Calculated properties

Within PBE+U, BaMnF6 in Cmme is found to have an E_form of -2.96 eV per atom.

Within MACE-MPA-0 (machine-learned potential), Zn2AgBiO4 in Pmc21 is found to have an E_form of -0.96 eV per atom.

When SnI2 (C2/m) is measured, the formation enthalpy is -143.5 kJ/mol (298 K). SnI2 in Pnma was studied in LDA (remark: doubtful: it includes the strain energy of another functional's geometry), where its E_form equals -0.80 eV per atom.

Within PBEsol+D3, ordered AlAs0.5Sb0.5 in P3m1 is found to have an E_form of -0.24 eV per atom.

Within rev-vdW-DF2, W3TaSe6Te2 in P-6m2 is found to have an E_form of -0.47 eV per atom.

Within GGA-PBE, BaSrZrTiO6 in Pmm2 is found to have an E_form of -3.20 eV per atom.

Within GGA-PBEsol, Ta3C2Si in P6_3/mmc is found to have an E_form of -0.62 eV per atom.

Within r²SCAN, ScGa3O6 in Cm (remark: doubtful: it includes the strain energy of another functional's geometry) is found to have an E_form of -2.46 eV per atom.

Within MACE-MPA-0 (machine-learned potential), Ga2AlAs3 in Cm is found to have an E_form of -0.40 eV per atom.

Within PET-OMAD-S (machine-learned potential), CuSr2CBr in P4/mmm is found to have an E_form of -0.52 eV per atom.

SnSiO4 in P63mc was studied in LDA (remark: doubtful: it includes the strain energy of another functional's geometry), where its E_form equals -2.26 eV per atom.

Co2RuSi in Fm-3m was studied in GGA-PBE (remark: doubtful), where its E_form equals -0.02 eV per atom.